Calculated properties

Within PBEsol, P at the Σ11 (113)[1-10] STGB in bcc Mo (0.99 nm² per solute atom) (remark: the same calculation in r2SCAN missed its lab check) is found to have an E$_{seg}$ at the most favorable segregation site, relative to a substitutional site in bulk Mo (negative if bound) of -2.04 eV.